A neutral vanadium antisite on the Mg site (site 2 of 3) in monoclinic Mg₃VO₄ (space group P2/c, no. 13) (32-atom cell) was studied in r2SCAN, where its mean outward NN displacement Δr around the defect equals 0.036 Å and its maximum atomic displacement in the host lattice equals 0.042 Å.
Within r2SCAN, monoclinic Ge₇Si₅ (space group Pm, no. 6) is found to have a calculated largest energy gap near the Fermi level of 0.718 eV and a calculated electronic gap between occupied and empty levels of 0.718 eV.
The (010) surface of Sr2Sc2O5 (space group C2/m) (8.2 Å film) was studied in HSE06, where its EA equals 1.12 eV.
Ba2Sb2O7 (space group Cmcm) was studied in PBEsol, where its DOS near E_F (about ±0.4 eV) equals 0.304 states/eV per atom.
Within SOGGA11-X, MgCd3SSe3 (space group Cm) is found to have a calculated largest energy gap near the Fermi level of 3.776 eV and a calculated electronic gap between occupied and empty levels of 3.776 eV.
trigonal LiCrSe₂ (space group P3̄m1, no. 164) was studied in MS0, where its maximum atom-resolved spin moment equals 2.998 Bohr magnetons.
The point defect v_V (q = 0) in tetragonal HfVAl₂ (space group P4/mmm, no. 123) (32-atom cell) was studied in PBEsol, where its DOS near E_F (about ±0.4 eV) equals 0.792 states/eV per atom.
The (100) face of tetragonal ScAl₂Si (space group I4̄m2, no. 119) (5.8 Å film) was studied in r²SCAN+D3(BJ), where its DOS near E_F (about ±0.2 eV) equals 0.619 states/eV per atom.
Sc2Rh6B (space group Fm-3m) was studied in MS0, where its DOS near E_F (about ±0.4 eV) equals 0.623 states/eV per atom.
rhombohedral La₂FeSnO₆ (space group R3̄, no. 148) was studied in optB86b-vdW+U (remark: not the ground state), where its maximum atom-resolved spin moment equals 3.782 Bohr magnetons.
The point defect Ga_Al in MAX-phase Ti₂AlN (1 in 8) was studied in HSE06 (remark: doubtful: it includes the strain energy of another functional's geometry), where its ΔE_sub equals -0.10 eV.
Within HSE12s, the (010) face of orthorhombic Pd₄BiAs₃ (space group Imm2, no. 44) (12.0 Å film) (remark: doubtful: it includes the strain energy of another functional's geometry) is found to have a surface energy per unit area of 0.92 J/m².
Within PET-MAD-S 1.6 (machine-learned potential), orthorhombic La₃RhAu (space group Cmcm, no. 63) is found to have a V/N of 29.2 Å³/atom.
The (110) surface of Ba4PoI4 (space group C2/m) (9.2 Å film) was studied in N12 (remark: doubtful: it includes the strain energy of another functional's geometry), where its surface energy per unit area equals 0.30 J/m².
monoclinic Y₂PdGa (space group P2₁/m, no. 11) was studied in r2SCAN, where its length of lattice vector a equals 5.921 Å, its b-axis length equals 4.490 Å and its unit-cell parameter c equals 7.474 Å.
The (001) face of tetragonal Ti₈Zn (space group I4/mmm, no. 139) (3.9 Å film) was studied in HSE06, where its calculated energy band gap equals 0.26 eV.